Compound, Space group, Case, Functional, Remark, Result
InSc₂N₃, Immm, +1% uniaxial strain along [100], PET-OMAD-S (machine-learned potential), -, "energy relative to the unstrained cell 1.184 meV/atom; uniaxial stress, positive in tension 3.247 GPa"
laitakarite (Bi4Se3), R-3m, +3% biaxial strain in the (0001) plane, SevenNet-0+D3(BJ) (machine-learned potential), -, "energy relative to the unstrained cell 5.826 meV/atom; mean in-plane stress, positive in tension 1.104 GPa"
antiperovskite Sr3SnO, Pm-3m, -1.6% uniaxial strain along [001], DFT-HSE06, -, "energy relative to the unstrained cell 2.788 meV/atom; uniaxial stress, positive in tension -2.139 GPa"
ordered Sn₀.₁Ge₀.₃Si₀.₆, I-4m2, "-3% uniaxial strain along [110], other dimensions held", DFT (LDA), -, "energy relative to the unstrained cell 8.694 meV/atom; uniaxial stress, positive in tension -4.393 GPa"
Na₂SiSeO₆, R3, +2.25% biaxial strain in the (11-20) plane, r2SCAN-L, -, "energy relative to the unstrained cell 5.562 meV/atom; mean in-plane stress, positive in tension 4.189 GPa"
SrH2PbO2BrCl, Cm, +1% uniaxial strain along [100], MS0, -, "energy relative to the unstrained cell 0.080 meV/atom; uniaxial stress, positive in tension 0.308 GPa"
Si₅C₃Ge₂, I-4m2, +0.8% biaxial strain in the (001) plane, DFT-PBEsol, doubtful, energy relative to the unstrained cell 0.862 meV/atom
LaIrH6, R-3m, -2.4% biaxial strain in the (11-20) plane, vdW-DF-cx, -, "energy relative to the unstrained cell 5.407 meV/atom; mean in-plane stress, positive in tension -4.137 GPa"
diamond (C), -, -1.2% uniaxial strain along [111], AIREBO (force field), -, "energy relative to the unstrained cell 3.813 meV/atom; uniaxial stress, positive in tension -18.41 GPa"
SrTa2O6, C2/m, +3.6% shear strain between [100] and [010], r2SCAN-L, -, energy relative to the unstrained cell 2.777 meV/atom; shear stress 1.661 GPa
Mg2CdZnO4, I-42m, +0.8% biaxial strain in the (001) plane, MACE-MPA-0+D3(BJ) (machine-learned potential), -, "energy relative to the unstrained cell 0.366 meV/atom; mean in-plane stress, positive in tension 0.559 GPa"
PtIn2, Fm-3m, +2.4% biaxial strain in the (111) plane, DFT (LDA), doubtful, energy relative to the unstrained cell 10.47 meV/atom
Zn₃BeTe₄, P-43m, +1.5% biaxial strain in the (111) plane, DFT-r2SCAN, -, "energy relative to the unstrained cell 4.203 meV/atom; mean in-plane stress, positive in tension 1.618 GPa"
CdS, R3m, +0.75% biaxial strain in the (0001) plane, DFT (LDA), -, "energy relative to the unstrained cell 0.875 meV/atom; mean in-plane stress, positive in tension 0.767 GPa"
B₃As₂Sb, Imm2, +2.4% biaxial strain in the (010) plane, DFT-PBEsol, -, "energy relative to the unstrained cell 16.14 meV/atom; mean in-plane stress, positive in tension 6.956 GPa"
CuAgB2S4, I-4, +2.4% biaxial strain in the (100) plane, PET-OMat-S+D3(BJ) (machine-learned potential), -, "energy relative to the unstrained cell 7.420 meV/atom; mean in-plane stress, positive in tension 3.277 GPa"
HgCaI₂, R-3m, "+4.5% biaxial strain in the (11-20) plane, other dimensions held", DFT-PBEsol, -, "energy relative to the unstrained cell 8.065 meV/atom; mean in-plane stress, positive in tension 0.622 GPa"
Cu₂PtNiSr₄P₄, Imm2, +2% biaxial strain in the (001) plane, DFT-r2SCAN, -, "energy relative to the unstrained cell 7.792 meV/atom; mean in-plane stress, positive in tension 2.994 GPa"
CsAcSe2, P63/mmc, +0.8% biaxial strain in the (11-20) plane, TPSS, -, "energy relative to the unstrained cell 0.793 meV/atom; mean in-plane stress, positive in tension 0.426 GPa"
chalcopyrite InCuTe₂, -, -1% uniaxial strain along [100], r2SCAN+SOC, -, "energy relative to the unstrained cell 0.346 meV/atom; uniaxial stress, positive in tension -0.361 GPa"
BaMgAl3, I-4m2, +1% uniaxial strain along [100], SevenNet-l3i5 (machine-learned potential), -, "energy relative to the unstrained cell 0.349 meV/atom; uniaxial stress, positive in tension 0.444 GPa"
HgAg₂GeS₄, I-42m, -3% biaxial strain in the (001) plane, mBEEF, -, "energy relative to the unstrained cell 8.963 meV/atom; mean in-plane stress, positive in tension -2.062 GPa"
rhombohedral BaTiO3, R3m, +1.6% biaxial strain in the (0001) plane, DFT-PBEsol, -, "energy relative to the unstrained cell 6.357 meV/atom; mean in-plane stress, positive in tension 4.850 GPa"
B₂NP, Pmn2₁, -0.75% uniaxial strain along [010], PBEsol+D3, -, "energy relative to the unstrained cell 0.859 meV/atom; uniaxial stress, positive in tension -4.309 GPa"
SrCaBi4O8, Cm, "+2.4% biaxial strain in the (100) plane, other dimensions held", rVV10, -, "energy relative to the unstrained cell 6.208 meV/atom; mean in-plane stress, positive in tension 2.203 GPa"
Cd₃Mg₃Se₅Te, P3m1, "-2.4% uniaxial strain along [0001], other dimensions held", DFT-r2SCAN, -, "energy relative to the unstrained cell 3.932 meV/atom; uniaxial stress, positive in tension -1.844 GPa"
TeO2, Fdd2, +2% biaxial strain in the (001) plane, r2SCAN+rVV10, -, "energy relative to the unstrained cell 4.252 meV/atom; mean in-plane stress, positive in tension 2.376 GPa"
AgAlS2, P3m1, +3% biaxial strain in the (0001) plane, DFT-PBEsol, -, "energy relative to the unstrained cell 13.97 meV/atom; mean in-plane stress, positive in tension 4.048 GPa"
orthorhombic tridymite (SiO₂), C222₁, +1% biaxial strain in the (100) plane, DFT-r2SCAN, -, "energy relative to the unstrained cell 0.837 meV/atom; mean in-plane stress, positive in tension 0.893 GPa"
Pd₃Co, P4/mmm, -1% biaxial strain in the (001) plane, CHGNet 0.3.0 (machine-learned potential), -, "energy relative to the unstrained cell 1.235 meV/atom; mean in-plane stress, positive in tension -1.346 GPa"
ThNF, R-3m, +0.75% biaxial strain in the (0001) plane, SevenNet-0 (machine-learned potential), -, "energy relative to the unstrained cell 1.374 meV/atom; mean in-plane stress, positive in tension 1.861 GPa"
Ga₂CuLiSe₂S₂, C2, -1.2% biaxial strain in the (010) plane, DFT-PBEsol, -, "energy relative to the unstrained cell 1.341 meV/atom; mean in-plane stress, positive in tension -0.893 GPa"